First-principles data

Q: What does BEEF-vdW give for Ta2Ni4AlGe5 (space group I4/mmm)?
A: The volume is 14.3 Å³/atom.

Task: estimate the PBEsol+D3(BJ) result for a neutral Ge vacancy in Cs2GeBr6 (space group Fm-3m) (36-atom cell, from the pure elements) (remark: doubtful: it includes the strain energy of another functional's geometry).
Answer: formation energy 4.91 eV

Q: What does r2SCAN+D3(BJ)-ATM give for Br substituting for Se (3-fold site) in a sheet of As2Se3 (1 in 27)?
A: The computed widest gap near the Fermi level is 0.982 eV and the computed gap between filled and empty levels is 0.000 eV.

Q: What does r2SCAN+D4 give for a (112̄0)-oriented surface of ordered InP₀.₇₅As₀.₂₅ (space group R3m) (film thickness 4.2 Å) (remark: doubtful: it includes the strain energy of another functional's geometry)?
A: The surface energy is 0.63 J/m2.

Task: estimate the HSE06 result for a vanadium substitutional on Ru (site 2 of 3) in calcium ruthenium oxide (Ca₂Ru₃O₈) (space group P1) (substituted fraction x = 1/6) (remark: doubtful: it includes the strain energy of another functional's geometry).
Answer: substitution energy -5.11 eV

Q: What does PBEsol give for a neutral C-on-N antisite (site 1 of 3) in Ta4WC2N3 (space group Cm) (30-atom cell, from the pure elements)?
A: The formation energy is 2.19 eV.

Task: estimate the r2SCAN+D3(BJ) result for the neutral Va_O defect in rubidium oxide (RbO₈) (space group P4/mmm) (oxygen-rich, 36 atoms/cell) (remark: doubtful).
Answer: formation energy 1.26 eV

Q: What does PBE0@PBE give for a sheet of In2SeS?
A: The electron affinity is 3.88 eV.